Simulation summary

r2SCAN+rVV10 run on C8H8Br2O [P21] finished: 2p orbital population per C atom (occupied states) = 2.7, mean energy of the filled carbon 2p states measured from the valence band edge = -4.87 eV, 1s orbital population per H atom (occupied states) = 0.6, mean energy of the filled hydrogen 1s states measured from the valence band edge = -5.15 eV, 2p orbital population per O atom (occupied states) = 4.6, mean energy of the filled oxygen 2p states measured from the valence band edge = -5.48 eV
r2SCAN run on Ca2P6Rh6Sr [Immm, #71] finished: L* = 73, CIELAB a* (+ red, − green) = 3, yellowness (b*) = 0.00, C* value in CIELAB color space = 3
r2SCAN run on CoHfZr2 [Cmcm, #63] finished: average volume of hafnium atoms by Bader partitioning = 20.0 Å3, average volume of zirconium atoms by Bader partitioning = 19.0 Å3, average volume of cobalt atoms by Bader partitioning = 20.6 Å3
r2SCAN+rVV10 run on Se2SnY4 [Cmcm, #63] finished: average volume per atom = 26.6 Å³/atom
r2SCAN+U run on Cs2F6Pu [P-3m1, #164] finished: E_above_hull = 0.0 meV/atom, theoretical density = 5.55 g/cm^3
r2SCAN+rVV10 run on Li3Tl3CdBr8 [R-3m] finished: hole effective mass in the ab plane = 2.2 m0, hole mass parallel to the c-axis = 0.32 m0
r2SCAN run on NbNi8 [I4/mmm, #139] finished: Nb 4d PDOS at EF (states/eV/Nb atom) = 0.30, Ni 3d PDOS at EF (states/eV/Ni atom) = 1.11
r2SCAN+rVV10 run on Pb2SbBr [R-3m] finished: average volume per atom = 33.0 Å³/atom
r2SCAN run on C2GeNb4Sn [P-6m2, #187] finished: formation energy = -0.54 eV atom⁻¹
r2SCAN+rVV10 shifted to the HSE06 gap run on ordered Rb1.5K0.5Po [P-4m2, #115] finished: calculated onset energy in excess of the band gap Eg = 0.21 eV, photon energy at which the direct absorption coefficient reaches 10 μm⁻¹ = 3.09 eV, direct absorption coefficient at 589 nm = 0.00 per μm, theoretical maximum power conversion efficiency of a 0.5 μm thick solar cell from direct absorption = 13.3 %
r2SCAN+rVV10 run on AsCs4K2Sb [P-6m2, #187] finished: elastic constant C11 = 23.0 GPa, elastic constant C12 = 9.7 GPa, elastic constant C13 = 5.9 GPa, elastic constant C33 = 24.9 GPa, elastic constant C44 = 5.3 GPa
HSE06 run on AsS2 [C2/m, #12] finished: calculated Eg = 1.65 eV
r2SCAN run on Ag3AlLa2 [Cm, #8] finished: elastic constant C46 = 4.6 GPa
HSE06 run on Al2S2Se [C2/m, #12] finished: calculated lowest direct bandgap = 3.09 eV, bandgap calculated with spin–orbit coupling (SOC) = 2.86 eV
r2SCAN run on LiTaIrGa [F-43m] finished: bandgap pressure coefficient αP = -2.3 meV/GPa, calculated volume deformation potential of the band gap aV = 0.45 eV, calculated hydrostatic deformation potential of the lowest direct gap (dE/d ln V) = -0.99 eV, hydrostatic bulk modulus = 193 GPa
r2SCAN run on AuMg2Pt [P4/mmm, #123] finished: D(EF) = 0.31 per eV per atom
r2SCAN+rVV10 run on Tl4Sn5Sb8Se24 [C2/m] finished: interband imaginary permittivity ε″ at 0.5 eV = 4.0, interband imaginary permittivity ε″ at 0.75 eV = 4.6, interband imaginary permittivity ε″ at 1 eV = 4.9, interband imaginary permittivity ε″ at 1.25 eV = 3.6, interband imaginary permittivity ε″ at 1.5 eV = 3.6, interband imaginary permittivity ε″ at 2 eV = 8.4
r2SCAN run on Ti4C3N [R-3m] finished: 3d orbital population per Ti atom (occupied states) = 2.6, normalized first moment of the occupied Ti 3d projected density of states about EF = -3.66 eV, 2p orbital population per C atom (occupied states) = 3.4, normalized first moment of the occupied C 2p projected density of states about EF = -3.49 eV, 2p orbital population per N atom (occupied states) = 4.2, normalized first moment of the occupied N 2p projected density of states about EF = -4.91 eV
r2SCAN shifted to the HSE06 gap + SOC run on ordered Hg0.5Zn0.5Te [I-42d, #122] finished: calculated onset energy in excess of the band gap Eg = 0.00 eV, photon energy at which the direct absorption coefficient reaches 10 μm⁻¹ = 2.20 eV, direct absorption coefficient at 589 nm = 5.4 per μm, theoretical maximum power conversion efficiency of a 0.5 μm thick solar cell from direct absorption = 22.4 %
r2SCAN+rVV10 run on K2Te3Zr [P2_1/c, #14] finished: average volume of potassium atoms by Bader partitioning = 23.2 Å3, average volume of zirconium atoms by Bader partitioning = 15.3 Å3, average volume of tellurium atoms by Bader partitioning = 50.6 Å3
r2SCAN run on Ir2PdTi [P4/mmm, #123] finished: total DOS at the Fermi energy calculated with SOC = 0.49 per eV per atom
r2SCAN run on Y2MgRh3Ge4 [P-4m2] finished: 4p orbital population per Ge atom (occupied states) = 3.0, normalized first moment of the occupied Ge 4p projected density of states about EF = -3.29 eV
r2SCAN+rVV10 run on CsNaTe3Zr [Cmcm, #63] finished: minimum Zr–Te interatomic distance = 2.67 Å, minimum Na–Te interatomic distance = 2.97 Å, minimum Cs–Te interatomic distance = 3.95 Å
r2SCAN+rVV10 run on C14H14Cl2N4O4 [P2_1/c, #14] finished: average volume of carbon atoms by Bader partitioning = 9.0 Å3, average volume of hydrogen atoms by Bader partitioning = 4.8 Å3, average volume of oxygen atoms by Bader partitioning = 16.1 Å3, average volume of nitrogen atoms by Bader partitioning = 15.3 Å3, average volume of chlorine atoms by Bader partitioning = 30.0 Å3